Simulation summary

r2SCAN + harmonic transition-state theory predicts that V_O near the SiO2/Si0.75Ge0.25(110) interface, Si0.75Ge0.25 strained to Si (0.1 Å into the Si0.75Ge0.25 from interface 1, total charge +1, reaction: Si-H-Si → Si-Si + H on a nearby anion) (remark: one path at one site in one model; the products have a lower arrangement; only H's modes are counted; no tunnelling; not checked against measurements) has a ratio of reverse rate constants for H and D, k_r(H)/k_r(D), at 125 °C of 4.9 and a ratio of reverse rate constants for H and D, k_r(H)/k_r(D), at 400 °C of 2.6.